Crystal & Symmetry & System & Theory & Remark & Computed band gap [eV] & measured \\
\hline
alpha-quartz SiO2 & - & [1-100]–[0001] shear strain: +2.25% & HSE06 & - & 7.66 & unstrained SiO2 (quartz, P3121): band gap = 9.0 eV (approximate) \\
VGeSb & I4mm & on the lattice of VGeAs & HSE06 & - & 0.00 & - \\
monoclinic Au2MgF8 & C2/m & (001)-plane biaxial strain: -4.5% & r2SCAN+D3(BJ) & - & 2.35 & - \\
HfZrO4 & Cmmm & - & B3PW91 & - & 5.55 & - \\
InBiO4 & P2/c & +1.5% biaxial strain in the (001) plane & M11 & doubtful & 6.21 & - \\
hexagonal La2O3 & - & (10-10)-plane biaxial strain: +0.8% & DD-r2SCANH & - & 5.97 & unstrained La2O3 (P-3m1): band gap = 5.4 eV \\
orthorhombic Be3CdTe4 & Pmm2 & - & GW (G₀W₀@HSE06) & - & 2.84 & - \\
orthorhombic Cd2ZnFe9 & Cmmm & - & HSE06 & - & 0.00 & - \\